Computed values

HSE06 hybrid DFT gives CuAl2AsSe2 (I-4m2) a computed minimum vertical band gap of 1.849 eV.

rVV10 gives the Au_Sb defect (next to 6 Se) in Sb2Se2Te (R3m) (1 in 14) a computed widest band gap in the vicinity of the Fermi level of 0.284 eV and a computed energy gap between occupied and unoccupied states of 0.000 eV.

DFT (PBEsol) gives Sc6AlN7 (C2/m) a mean atomic volume of 11 A^3/atom.

DFT (PBEsol) gives the (010) surface plane of Ba3NF3 (P21/m) (4.0 Å film) a γ_surf of 0.4 J/m^2.